DFT results

Compound & Space group & System & experiment & Functional & Remark & Result \\
\hline
Se & P3121 & - & shear modulus = 9 GPa, Young's modulus = 23.4 GPa (trigonal, isotropic value calculated from elastic data), C11 = 18.7 GPa (hexagonal, single crystal, 300 K), C12 = 7.1 GPa (hexagonal, single crystal, 300 K), C13 = 26.2 GPa (hexagonal, single crystal, 300 K) & PBE+D4 & - & polycrystalline shear modulus in the Voigt-Reuss-Hill approximation 21.23 GPa; VRH Young's modulus 51.47 GPa; C11 40.41 GPa; C12 10.21 GPa; C13 26.84 GPa \\
GaAl3P2Sb2 & P-4m2 & +3% biaxial strain in the (001) plane & - & PBE+D3(BJ) & - & calculated bandgap energy 0.68 eV \\
BaSrOS & P4/mmm, #123 & - & - & MS2 & - & calculated minimum direct energy gap 2.075 eV \\
ordered W0.25Mo0.75Se0.25Te1.75 & Pm, #6 & - & - & r²SCAN+rVV10 & - & density of states N(E) averaged over approximately EF ± 0.4 eV 0.299 states/eV per atom \\
CuTe & F-43m, #216 & - & CuTe (Pmmn): formation enthalpy = -6 kcal/mol, or -0.13 eV/atom (298 K) & DFT (PBEsol) & - & formation energy from the elements 0.01 eV/atom \\
Hf4BNS2 & P-3m1, #164 & - & - & DFT (PBEsol) & - & mass density 11.41 g cm⁻³; mean NN distance 2.370 Å; lattice parameter a 3.374 Å; unit-cell edge length c 11.85 Å \\
LiAlPtSn & F-43m, #216 & - & - & MACE-MPA-0 (machine-learned potential) & - & bulk modulus B 87 GPa \\
AuNiAl4 & Cccm, #66 & - & - & DFT (PBE) & doubtful: it includes the strain energy of another functional's geometry & formation energy from the elements -0.35 eV/atom \\
Pb2Si3C3Sn2 & R3m, #160 & - & - & DFT (r2SCAN) & - & density of states N(E) averaged over approximately EF ± 0.2 eV 0.200 states/eV per atom \\
GeSiO4 & P21 & - & - & DFT (r2SCAN) & - & CBM effective mass 0.58 m₀ \\
GaAl2BN4 & Pm, #6 & - & - & PET-OMat-S (machine-learned potential) & - & formation energy from the elements -0.98 eV/atom \\
Cd3PbS4 & Amm2, #38 & - & - & AM05 & - & atomic volume 27.6 Å3/atom \\